Compound & Space group & System & Functional & Remark & Highest zone-center phonon frequency [cm-1] \\
\hline
CaGeIn4Se8 & R3m & on the lattice of CaGeIn4S8 & DFT-r2SCAN & doubtful: a control may not isolate what it is meant to, or may not be quite as described; without LO-TO splitting & 258 \\